formula; space group; functional; magnitude of the Cu quadrupole coupling constant [MHz]; highest pure quadrupole resonance frequency of copper [MHz]; zirconium electric field gradient (V_zz) [×10²¹ V/m²]; quadrupole asymmetry parameter for zirconium; magnitude of the Zr quadrupole coupling constant [MHz]; highest pure quadrupole resonance frequency of zirconium [MHz]
BaCu2ZrS4; I222; DFT (r2SCAN); 46.6; 23.3; -3.35; 0.18; 14.2; 4.24